Simulation summary

Q: What does HISS give for a neutral Sc vacancy (next to 2 Co and 6 Ru) in Sc$_6$Ru$_5$Co (Immm) (24-atom simulation cell)?
A: The near-Fermi-level density of states (DOS, window half-width ≈ 0.4 eV) is 0.456 states/eV per atom.